DFT results

Crystal & Space group & Case & experiment & Theory & Remark & Average electron effective mass [m₀] \\
\hline
MoSeTe & P$\bar{3}$m1 & - & - & GGA-PBEsol & - & 0.59 \\
Sc4InN5 & C2/m & - & - & GGA-PBE & - & 0.42 \\
CaMgTe4 & P21/c & - & - & GGA-PBEsol & doubtful & 0.86 \\
ordered Bi$_{2}$Te$_{0.5}$S$_{2.5}$ & - & free-standing 2D crystal & - & GGA-PBEsol & - & 0.14 \\
ordered GeSe$_{0.25}$S$_{0.75}$ & Pm & - & - & DFT-LDA & - & 0.26 \\
rhombohedral Bi2Se3 & R-3m & sheet, 1 layer & - & DFT-LDA & - & 0.11 \\
Pb$_{3}$ZrHf$_{2}$O$_{9}$ & Amm2 & - & - & GGA-PBEsol & - & 0.34 \\
MgCd$_{4}$SSe$_{4}$ & Imm2 & - & - & PBE+D3 & - & 0.11 \\
CsRbPdCl$_{6}$ & F$\bar{4}$3m & - & - & GGA-PBEsol & - & 0.77 \\
Ca$_{4}$SiI$_{2}$Br$_{2}$ & P$\bar{4}$2m & - & - & DFT-LDA & doubtful: the gap is so narrow that the bands may be inverted & 0.19 \\
Sb₂SeSTe & P2/m & - & - & PBE+D3(BJ) & - & 0.12 \\
Ga$_{2}$Al$_{4}$P$_{3}$Sb$_{3}$ & Pm & - & - & PBE+D3(BJ) & - & 0.17 \\
Ga$_{3}$Sc$_{2}$AlN$_{6}$ & P31m & - & - & GGA-PBEsol & - & 0.23 \\
PbCdSe$_{2}$ & R$\bar{3}$m & - & - & GGA-PBEsol & doubtful: the gap is so narrow that the bands may be inverted & 0.19 \\
defect chalcopyrite CdIn$_{2}$Se$_{4}$ & I$\bar{4}$ & - & CdIn2Se4 (phase not stated): electron mass = 0.15 m_e (approximate, nearly independent of composition across the CdIn2Se4-CdIn2Te4 alloys, thermoelectric power) & rSCAN & - & 0.15 \\
AgBiTeCl$_{2}$ & Cmcm & - & - & GGA-PBEsol & - & 0.26 \\
NaKHCl & I$\bar{4}$m2 & - & - & RPBE & - & 0.91 \\
Cd$_{3}$Br$_{4}$Cl$_{2}$ & P$\bar{1}$ & free-standing 2D crystal, 2-layer & - & r2SCAN+D3(BJ) & - & 0.36 \\
HgGa$_{2}$Se$_{4}$ & C2 & - & - & r²SCAN & - & 0.14 \\
TeSe$_{11}$ & C2 & - & - & r2SCAN+rVV10+SOC & - & 0.21 \\
B$_{3}$P$_{2}$N & Cmc2$_{1}$ & - & - & r2SCAN+D4 & - & 0.36 \\
La$_{8}$O$_{4}$Se$_{7}$S & P1 & - & - & PBE+D3(BJ) & doubtful & 1.45 \\
ordered MoS$_{1.5}$Se$_{0.5}$ & - & free-standing 2D crystal & - & WC & - & 0.44 \\
HfSnS$_{4}$ & Imma & - & - & vdW-DF & - & 0.27 \\